Calculated properties

* c-boron nitride, aluminum diffusing interstitially, path: the lowest for long-range travel, charge +3: HSE06 (remark: not checked against measurements) activation energy for migration 2.76 eV, migration volume (positive if pressure raises the barrier) 1.5 Å³, strain derivative of the migration barrier for biaxial strain in the (001) plane (tensile positive) -58 meV/%, min. dE_m/dε over orientations (uniaxial stress ∥ [110], tensile ε > 0) -151 meV/%, maximum strain derivative of the migration barrier over orientations, uniaxial stress along [110] (tensile strain positive) 92 meV/%
* niobium cluster containing 2 atoms on alpha-cristobalite SiO2(101), single silanol density 4.9 per nm², putative global minimum, unreacted with the surface: rev-vdW-DF2 (remark: the same calculation in r2SCAN+rVV10 missed its lab check; rests on an intact structure that is metastable against reacting with the surface) per-atom dissociation energy of the supported cluster into isolated adatoms 2.20 eV, ΔE for detaching one adatom to infinite separation on the surface 4.40 eV, ΔE per atom relative to bulk metal 4.11 eV